Computed values

Formula & Symmetry & Theory & Average distance from N to its 4 nearest neighbors [Å] & Average distance from P to its 4 nearest neighbors [Å] \\
\hline
B2PN & Cm & PBEsol & 1.675 & 1.890 \\